First-principles data

When the Ba-Fe-Al compound BaFe2Al9 [P6/mmm] (-1% biaxial strain in the (0001) plane) is calculated with PBE, the strain perpendicular to the (0001) plane is 0.825 %.

When ordered Mg0.5Cd0.5SnO3 [R3] (+0.5% biaxial strain in the (0001) plane) is calculated with PBEsol, the strain perpendicular to the (0001) plane is -0.444 %.

We ran r2SCAN on wurtzite boron phosphide (-0.5% biaxial strain in the (0001) plane) and found that its strain perpendicular to the (0001) plane is 0.042 %.

When Cd2TiSnO6 (cadmium titanium tin oxide) [R3] (+2% biaxial strain in the (0001) plane) is calculated with PBEsol, the strain perpendicular to the (0001) plane is -2.076 %.

We ran r2SCAN on In6As5N [P31m] (-1.2% biaxial strain in the (0001) plane) and found that its strain perpendicular to the (0001) plane is 0.697 %.

When ordered In0.5Ga0.5S [P6_3mc] (-1.5% biaxial strain in the (0001) plane) is calculated with r2SCAN+D3(BJ), the strain perpendicular to the (0001) plane is 0.978 %.

We ran PBE on Ti4CN3 [R-3m] (-3% biaxial strain in the (0001) plane) and found that its strain perpendicular to the (0001) plane is 1.862 %.

We ran PBEsol on Cd4As2S [P3m1] (-3% biaxial strain in the (0001) plane) and found that its strain perpendicular to the (0001) plane is 1.679 %.

When ordered SnS0.5Se1.5 [P-3m1] (-1% biaxial strain in the (0001) plane) is calculated with r2SCAN+D3(BJ), the strain perpendicular to the (0001) plane is 0.823 %.

We ran PBEsol on Zn2Sc3AlO8 (zinc scandium aluminum oxide) [R-3m] (-1% biaxial strain in the (0001) plane) and found that its strain perpendicular to the (0001) plane is 0.679 %.

We ran PBEsol on MnS [R-3m] (-1.2% biaxial strain in the (0001) plane) and found that its strain perpendicular to the (0001) plane is 1.145 %.

We ran PBEsol on ZrTaNb4N6 [P3m1] (+0.75% biaxial strain in the (0001) plane) and found that its strain perpendicular to the (0001) plane is -0.386 %.

We ran PBEsol on InGaZnO4 [R3m] (+1% biaxial strain in the (0001) plane) and found that its strain perpendicular to the (0001) plane is -0.982 %.

We ran PBE on Mg3Au [P63/mmc] (+1.6% biaxial strain in the (0001) plane) and found that its strain perpendicular to the (0001) plane is -0.540 %.

We ran PBEsol on AlLiPI [P6_3mc] (+2% biaxial strain in the (0001) plane) and found that its strain perpendicular to the (0001) plane is -0.756 %.

When SrCu2As2 (strontium copper arsenide) [P-3m1] (-1.2% biaxial strain in the (0001) plane) is calculated with r2SCAN, the strain perpendicular to the (0001) plane is 1.241 %.